DFT results

Formula, Symmetry, Functional, Formation energy [eV atom⁻¹], measured
C5H9N2O4P, P21, r2SCAN+rVV10, -0.70, -
Sc3Co3Zn8, Immm, r²SCAN, -0.25, -
intermetallic LaFeSn, "P4/nmm, no. 129", r²SCAN, -0.38, -
calcium orthoarsenate (Ca3(AsO4)2), "R-3m, no. 166", r²SCAN, -2.47, "Ca3(AsO4)2 (R3c): formation enthalpy = -3298.7 kJ/mol, or -2.6299 eV/atom (single crystal, 298 K)"
SrZrPd6, P4/mmm, r²SCAN, -0.64, -
Cl3 N2 Rb4, "C2/c, no. 15", r2SCAN+rVV10, -1.55, -
intermetallic ScPt, "Pnma, no. 62", r²SCAN, -1.31, "ScPt (phase not stated): formation enthalpy = -209.6 kJ/mol (298 K, high temperature calorimetry)"
Ti2GaSi, P21/m, r²SCAN, -0.65, -
BaCaCuGe3 (barium calcium copper germanide), "Fmmm, no. 69", r²SCAN, -0.58, -
SrZnAs2 (strontium zinc arsenide), "Pnma, no. 62", r²SCAN, -0.83, -
ordered YGa4.5Al0.5, "P4/mmm, no. 123", r²SCAN, -0.29, -
ScSi3, Cmcm, r²SCAN, -0.32, -
PbGaNpO5 (lead gallium neptunium oxide), "C2/c, no. 15", r²SCAN, -2.38, -
W6AlSi (tungsten aluminum silicide), "Pm-3, no. 200", r²SCAN, -0.08, -
La2 N1 Se1, "R-3m, no. 166", r²SCAN, -1.88, -
TlMnSbI6, P312, r2SCAN+U+rVV10, -0.57, -
intermetallic Cr2Rh6Pd, "C2/m, no. 12", r²SCAN, -0.07, -
intermetallic Ta2VPt, "Ama2, no. 40", r²SCAN, -0.46, -
Ta2NbRuPt2, Pmma, r²SCAN, -0.51, -
W2Mn21C6 (tungsten manganese carbide), "Fm-3m, no. 225", r²SCAN, 0.03, -
Ti2Nb2Ni2C (titanium niobium nickel carbide), "I-4m2, no. 119", r²SCAN, -0.48, -
Na2Tl2MnO6 (sodium thallium manganese oxide), "C2/m, no. 12", r²SCAN, -1.38, -
intermetallic Lu3NiRh2, "P4/mmm, no. 123", r²SCAN, -0.81, -
Li2Cu2HfTe4, C2/m, r2SCAN+rVV10, -0.69, -
RuV3S6 (ruthenium vanadium sulfide), "P6322, no. 182", r²SCAN, -1.01, -
BaAg2Se2 (barium silver selenide), "I4/mmm, no. 139", r2SCAN+rVV10, -1.04, -
B1 Mo4 Si1, "P4/mcc, no. 124", r²SCAN, -0.30, -
LiTlO (lithium thallium oxide), "R-3m, no. 166", r2SCAN+rVV10, -1.33, -
C17H18O4S, "P21, no. 4", r2SCAN+rVV10, -0.22, -
intermetallic CaZrBi, "P4/nmm, no. 129", r2SCAN+rVV10, -0.73, -
Rb2PtP2 (rubidium platinum phosphide), "Cmcm, no. 63", r2SCAN+rVV10, -0.63, -
SrLaIn6, P4/mmm, r²SCAN, -0.48, -